Compound, Symmetry, System, Method, Remark, Result
spinel cobalt rhodite, -, gap: HSE06, "Meep, on r2SCAN with the gap of HSE06", -, mask's best-focus shift between two pitches 15.4 nm; contrast for dense lines and spaces on the mask 100 %
Tm4Bi3Te, Cmmm, gap: HSE06, "Meep, on r2SCAN+rVV10", -, mask's best-focus shift between two pitches 7.8 nm; contrast for dense lines and spaces on the mask 94.5 %
Sc5Rh, C2/m, gap: HSE06, "Meep, on PBEsol", -, mask's best-focus shift between two pitches 13.5 nm; contrast for dense lines and spaces on the mask 93.0 %
BaPb2Bi2, R-3m, gap: HSE06, an index that was given by hand, with an index that was given by hand, mask's best-focus shift between two pitches 15.7 nm; thickness giving an optical density (OD) of 3 at a wavelength of 193 nm 80 nm; contrast for dense lines and spaces on the mask 94.8 %; index of refraction of the film at 193 nm 0.87; film extinction coefficient at 193 nm 1.43
TaIr5, Cmmm, gap: HSE06, an index that was given by hand, with an index that was given by hand, mask's best-focus shift between two pitches 12.0 nm; thickness giving an optical density (OD) of 3 at a wavelength of 193 nm 41 nm; contrast for dense lines and spaces on the mask 91.0 %; index of refraction of the film at 193 nm 1.20; film extinction coefficient at 193 nm 2.70
CaTi2O4, Cmcm, gap: HSE06, an index that was given by hand, with an index that was given by hand, mask's best-focus shift between two pitches 7.7 nm; thickness giving an optical density (OD) of 3 at a wavelength of 193 nm 117 nm; contrast for dense lines and spaces on the mask 100 %; index of refraction of the film at 193 nm 1.70; film extinction coefficient at 193 nm 0.91
MnNi15Ge4, P4/mmm, gap: HSE06, "Meep, on r2SCAN", -, mask's best-focus shift between two pitches 8.0 nm; contrast for dense lines and spaces on the mask 94.2 %
TiW2Si6, C222, gap: HSE06, "Meep, on r2SCAN", -, mask's best-focus shift between two pitches 6.7 nm; contrast for dense lines and spaces on the mask 91.3 %
Ti3GeN, Cmcm, gap: HSE06, "Meep, on r2SCAN", -, mask's best-focus shift between two pitches 5.5 nm; contrast for dense lines and spaces on the mask 95.9 %
Ba5Cd2Sb4O2, C2/m, gap: HSE06, "Meep, on r2SCAN+rVV10 with the gap of HSE06", -, mask's best-focus shift between two pitches 10.3 nm; contrast for dense lines and spaces on the mask 94.6 %